InGaZnO4 in the amorphous state, O atom (neighbours Zn at 1.98 Å (which has 4 O), In at 2.08 Å (5 O), In at 2.13 Å (4 O), Ga at 2.32 Å (4 O); 2.23 Å from the defect) at an O vacancy (charge 0; the missing O was bonded to 1 In, 2 Ga and 1 Zn; nearest metals Ga at 1.5 Å, Ga at 1.7 Å, Zn at 2.2 Å, In at 2.4 Å and Ga at 3.5 Å)
functional: r2SCAN with half a core hole
remark: such values missed their lab check; a learned potential made the glass
O K-edge XAS onset shift vs. the same atom in the defect-free structure: -0.14 eV
O K-edge XAS spectral centroid relative to that of the same atom in the absence of the defect: -0.16 eV